Calculated properties

HSE06 ΔSCF on r²SCAN+rVV10 geometries predicts that a surface Ga atom (bonded to 3 O, and to I of the adsorbate; 0.2 Å above the adsorbate-free surface's top heavy atom) beside reacted SiH2I2 (split into SiH2 (on O) and 2 × I (on Ga)) on bare β-Ga2O3 (010) surface (coverage 0.73 per nm²) (remark: its lab check passed, but had no case like this; the surface is metastable, as it has a lower form; its calibration, in a metal, may not carry over; other products may be lower) has a core-level Ga 2p3/2 binding energy (from the vacuum level of the adsorbate-free surface, calibrated to one measured line) of 1122.93 eV.

PBEsol ΔSCF on r²SCAN+rVV10 geometries gives a Ga atom (bonded to 3 N, and to O of the surface) of intact adsorbed Ga(NMe2)3 on hydroxyl-covered (0001) face of alpha-Al2O3 bearing 15.3 bridged OH groups per square nanometre (coverage 0.73 per nm²) (remark: its lab check passed, but had no case like this; its calibration, in a metal, may not carry over) a core-level Ga 2p3/2 binding energy (from the vacuum level of the adsorbate-free surface, calibrated to one measured line) of 1121.41 eV.

r²SCAN ΔSCF on r²SCAN+rVV10 geometries gives a surface Ga atom (bonded to 3 N, and to O of the adsorbate; level with the adsorbate-free surface's top heavy atom) beside intact adsorbed HCOOH on bare GaN (10-10) substrate (coverage 1.01 per nm²) (remark: its lab check passed, but had no case like this; its calibration, in a metal, may not carry over; at best metastable, as a reacted form is lower) a core-level Ga 2p3/2 binding energy (from the vacuum level of the adsorbate-free surface, calibrated to one measured line) of 1121.94 eV.

RPBE ΔSCF on r²SCAN+rVV10 geometries predicts that a Ga atom (in Cl2Ga; bonded to 2 Cl, and to Co and Si of the surface) of reacted GaCl3 (split into Cl2Ga (on Co and Si) and Cl (on Co and Si)) on adsorbate-free CoSi2(111) cut to expose an intact Si-Co-Si sandwich layer (coverage 0.91 per nm²) (remark: its lab check passed, but had no case like this; its calibration, in a metal, may not carry over; other products may be lower) has a core-level Ga 2p3/2 binding energy (from the Fermi level, calibrated to one measured line) of 1117.22 eV.

RPBE ΔSCF on r²SCAN+rVV10 geometries predicts that a Ga atom (bonded to 3 C, and to 3 Co of the surface) of intact adsorbed GaMe3 on bare Co(0001) (coverage 1.19 per nm²) (remark: its lab check passed, but had no case like this; its calibration, in a metal, may not carry over; at best metastable, as a reacted form is lower) has a core-level Ga 2p3/2 binding energy (from the Fermi level, calibrated to one measured line) of 1115.72 eV.